HfO5W [#31] | PBEsol (remark: doubtful: it includes the strain energy of another functional's geometry) | E_form -2.6 eV per atom
V2IrNiSi2 [R3m] | PBE (remark: doubtful: it includes the strain energy of another functional's geometry) | E_form -0.2 eV per atom
GaN2O8Sc [#81] | MACE-MPA-0 (machine-learned potential) | E_form -1.0 eV per atom
Al4SSeTe2 [#156] | PBE+D3(BJ) | E_form -0.5 eV per atom